First-principles data

compound & space group & method & shear elastic modulus [GPa] & Young modulus [GPa] & measured \\
\hline
Hf5MoN6 & C2/m & r2SCAN & 148 & 379 & - \\
BaAgNiMn3F11 & R3c & r2SCAN & 26 & 71 & - \\
Nb3Te & Pm-3n & r2SCAN & 93 & 237 & - \\
tetragonal SrMn$_2$Co$_2$Al$_2$Ge$_2$ & P4mm & r2SCAN & 61 & 144 & - \\
orthorhombic CoRhAs & Pnma & r2SCAN & 40 & 111 & - \\
K3BSe3 & P21/m & r2SCAN+rVV10 & 7 & 18 & - \\
orthorhombic InAlAs$_2$ & Pna2$_1$ & r2SCAN & 36 & 91 & - \\
triclinic BP$_3$N$_6$ & P1 & r2SCAN & 142 & 332 & - \\
W2B & Fddd & r2SCAN & 176.7 & 453 & - \\
monoclinic Rb$_6$Co$_2$O$_7$ & P2$_1$/c & r2SCAN & 17 & 44 & - \\
AlPO4 & I-4 & r2SCAN+rVV10 & 23 & 51 & AlPO4 (berlinite, P3121): shear modulus = 33 GPa (single crystal, 298 K, isotropic average) \\
triclinic Zr$_6$NS$_5$O$_{21}$F$_{15}$ & P1 & r2SCAN & 7 & 18 & - \\